DFT results

With r2SCAN, we obtain for Fe5Sn (Cmmm) an interband ε2 (0.5 eV) of 48, an interband ε2 (0.75 eV) of 30, an interband ε2 (1 eV) of 23, an interband ε2 (1.25 eV) of 22, an interband ε2 (1.5 eV) of 21 and an interband ε2 (2 eV) of 17. With r2SCAN, we obtain for Zr9Mo4Ir (P63/mmc, no. 194) an absorption of a small sphere in water (400 to 700 nm) of 12 μm²/μm³ and an absorption of a small sphere in water (700 to 1350 nm) of 3.6 μm²/μm³. With r2SCAN, we obtain for Hf2Co2Ga (Immm) a quadrupole coupling size (Co) of 25.7 MHz, a highest NQR line (Co) of 5.28 MHz, a field gradient Vzz (Ga) of 8.41 ×10²¹ V/m², a field gradient's asymmetry (Ga) of 0.78, a quadrupole coupling size (Ga) of 34.8 MHz and a highest NQR line (Ga) of 19.1 MHz. With r2SCAN, we obtain for MgIrSn (Pnma, no. 62) a states at Fermi level with spin-orbit coupling of 0.36 per eV per atom.